Computed values

## N on O's site in a stack of orthorhombic Hf0.5Zr0.5O2 between TiN(111) electrodes, 1.1 Å from the electrode's outer plane at interface 1, at a site bonded to 3 Ti + 1 Zr, 6.3×10¹³ per cm²
HSE06 results
remark: one site in one model; run without spin; not checked against measurements
formation energy at the Fermi energy of the electrode, using N2 and O2 molecules as chemical potential references: 2.29 eV

## extra H atom at an interstitial site in an amorphous HfO2 stack between TiN(001) electrodes, O-enriched by 5.2 per nm², 3.2 Å deep in the electrode from interface 1, areal density 8.6×10¹³ cm⁻²
PBEsol results
remark: one site in one model; not checked against measurements
formation energy with the electron reservoir at the electrode Fermi level and H2 molecules as the atomic reservoir: 2.06 eV